Calculated properties

Crystal  Symmetry  Case  Functional  Remark  Result
Zr2SeS2  C2/m  -  r²SCAN  -  magnetic moment 0.0 μB per atom
GaZr3C  Cmcm  -  GGA-PBEsol  -  density 6.82 g/cm³; energy above competing phases -22 meV/atom; states at Fermi level 0.78 per eV per atom
Ge2Se3  P2_1/c  -  r2SCAN+rVV10  -  formation energy -0.2 eV per atom
Al5Sc3O12  Ia-3d  -  r²SCAN  -  depth of the self-trapped hole's level 2.48 eV; hole self-trapping energy 0.82 eV; depth of the level of a hole self-trapped on O 2.48 eV
In2MgCu2S5  C222_1  -  r²SCAN  -  volume 21 Å³ per atom
TiZr2N  P6_3/mmc  (10-11)-oriented surface  r²SCAN  -  surface energy 1.8 J/m²
Be2Si2AsP3  C2  -  r²SCAN  -  magnetic moment 0.0 μB per atom
VW2O8  C2/m  (110) surface  r2SCAN+rVV10  perhaps lowered by a distortion  surface energy 0.4 J/m²